Crystal	Functional	Remark	Density [g/cm³]	Young's modulus [GPa]	Mean coordination of the cations	Mean bond length [Å]	Formation energy [eV/atom]
melt-quenched amorphous Zn0.53Si0.28W0.19O1.66	r²SCAN+rVV10	a learned potential made the glass	4.857	62.511	4.315	1.860	-2.198